Zn$_{2}$GeS$_{4}$ in No. 121 by DD-RSH-CAM with spin-orbit coupling => calculated band-gap energy 4.26 eV
K$_{2}$TiBr$_{6}$ in No. 225 by hybrid DFT (HSE06) => calculated band-gap energy 2.54 eV